When the gas-phase conversion of SiCl(CH3)3 to Si(CH3)3(OCH2CH3) via protonolysis by CH3CH2OH with release of HCl is calculated with transition-state theory with Eckart tunneling on CCSD(T)//ωB97X-D3(BJ) (remark: the same calculation in ωB97M-V missed its lab check on rates), the log10 k_HPL at 100 °C (k in cm³/molecule/s) is -28.6, the log10 k_HPL at 200 °C (k in cm³/molecule/s) is -25.8, the log10 k_HPL at 300 °C (k in cm³/molecule/s) is -24.0 and the log10 k_HPL at 400 °C (k in cm³/molecule/s) is -22.6.
We ran HSE06-D3(BJ)//r²SCAN+rVV10 on a neutral N atom on Ge's site in H-covered Ge(001)-2×1 (1.28 nm² cell) (remark: r2SCAN+rVV10 missed its lab check; includes a rearrangement of the surface; may include the trapping of the dopant's carrier) and found that its segregation energy from layer 9 to layer 2, negative if favorable is -0.96 eV, its E_seg(9→3), inter-row site, negative = favourable is 0.23 eV and its E_seg, 9th → 4th layer, between dimer rows (negative if favorable) is 0.13 eV.
When the complex formed by scandium incorporated on the gallium sublattice and iron incorporated on the gallium sublattice in GaN (charge 0, spin 5/2, about C1 symmetry, nucleus: N with 3 Ga at 1.94 to 1.95 Å and 1 Fe at 1.97 Å, 1.97 Å from the atom with the most spin, mean of 2 alike) is calculated with r²SCAN on HSE06 geometries, the quadrupolar coupling constant CQ for nitrogen-14 is -0.73 MHz and the spin density integrated over the atom's Voronoi cell is 0.180 electrons.
When K on Al's site in GaAlSb2 in P-4m2 (an ordered alloy) is calculated with HSE06 (remark: spin-orbit coupling matters here, and is left out; may be too deep), the (0/−1) defect level above the top of the valence band is 0.32 eV, the (0/−1) defect level below the bottom of the conduction band is 0.77 eV, the (−1/−2) defect level above the top of the valence band is 0.58 eV and the (−1/−2) defect level below the bottom of the conduction band is 0.51 eV.
We ran r²SCAN on interstitial K near the interface of SiO2 on Si(001) (model 2) (0.4 Å into the amorphous SiO2 from interface 1, bonded to 6 O at charge +1, Fermi level at the VBM of Si, against bcc K) (remark: one site in one model; not checked against measurements) and found that its formation energy for a defect charge of +1 is -2.04 eV.
We ran r²SCAN molecular dynamics on one impact of a neutral 25 eV Xe atom on Mo(110) + 0.5 ML O (3-fold hollow, 2×1) (incident along the normal, aimed at a point 0.1 Å from the highest Mo atom, on a line that passes 1.77 Å from O 1.1 Å above the top and 1.78 Å from O 1.1 Å above the top, slab at 0 K, at the moment of the greatest force on the projectile) (remark: one trajectory, not a mean) and found that its force on the incident particle is 37.5 eV/Å, its projectile–nearest Mo distance is 1.93 Å, its projectile position along the inward surface normal, with the highest host atom as zero is -1.80 Å and its E_kin,proj is 8.07 eV.
When the reactant-side complex in the gas-phase protolytic ligand exchange AlH(CH3)2 + (CH3)2NNH2 → Al(CH3N(CH3)NH)(CH3)2 + H2 (singlet) is calculated with ωB97M-V//ωB97X-D3(BJ) (remark: not checked against measurements), the ΔH(298 K) relative to separated reactants is -118.9 kJ/mol.
We ran HSE06+D3(BJ)//r²SCAN+rVV10 on a 6-atom Bi cluster on bare β-Si3N4(0001) (lowest form found, unreacted with the surface) (remark: the same calculation in r2SCAN+rVV10 missed its lab check; a larger cell may hold a lower, longer shape; the surface is metastable, as it has a lower form) and found that its binding energy per atom relative to isolated adatoms (positive = bound) is 0.91 eV, its E_bind per atom, free-atom reference (positive = stable) is 3.95 eV and its reaction energy for dissociation into adsorbed fragments of 4 and 2 atoms is 0.59 eV.